Computed values

Within HSE03, BaSrHf2O6 [P4/mmm] is found to have a calculated band gap of 4.9 eV.
Within r2SCAN, a (100)-oriented ordered Sc0.8In0.2N surface [C2/m] (slab thickness = 4.6 Å) is found to have a calculated band gap of 0.0 eV.